Calculations on a nanosheet of monoclinic ordered Mo0.5W0.5S2 [C2/m] (1 layer) with DFT-LDA (remark: doubtful: it includes the strain energy of another functional's geometry) yield a formation energy per atom of -1.01 eV/atom.
Calculations on stage-1 LiC6 (10-10) (7.5 Å film) with GGA-PBEsol yield a vacuum work function of 5.57 eV.
Calculations on β-germanium nitride (0001) (4.7 Å film) with PBE+D3(BJ) yield an E_vac − E_CBM of 5.69 eV.
With r²SCAN, we obtain for orthorhombic PbSi2Ge3 (010) [Imm2] (12.2 Å film) an average DOS within approximately ±0.2 eV of the Fermi level of 0.186 states/eV per atom.